Computed values

NbVFe (Imma), +2.4% biaxial strain in the (010) plane by PET-OMat-S (machine-learned potential) -> atomic volume 14 Å3/atom
KIrTe2 (P63/mmc) by PBEsol+SOC (remark: doubtful: it includes the strain energy of another functional's geometry) -> E_form -0.5 eV/atom
BaSbAs (Amm2), at 4.5 GPa by GGA-PBEsol -> calculated VBM–CBM gap 0.0 eV
double perovskite Cs2NaYF6 by GGA-PBEsol -> atomic volume 18 Å3/atom
Mg2PbI6 (C2/m) by LDA -> atomic volume 35 Å3/atom
Sr2Zn (I4/mcm) by LDA -> DOS near E_F (about ±0.2 eV) 1.045 states/eV per atom
InAlCl6 (C2), -0.5% biaxial strain in the (001) plane by r2SCAN+D3(BJ) (remark: without LO-TO splitting) -> ω_max(Γ) 377 cm⁻¹
Y3ScC2Te2 (P3m1) by rMS-RPBEl (remark: doubtful: it includes the strain energy of another functional's geometry) -> E_form -0.9 eV/atom